Calculated properties

SnTiPbSrO₆ (space group No. 216) by DFT-r2SCAN (remark: doubtful: the cell and its end members may not have kept one structure) → enthalpy of mixing ΔH_mix from the Fm3̄m end members Pb₂TiSnO₆ and Sr₂TiSnO₆ -1.059 meV atom⁻¹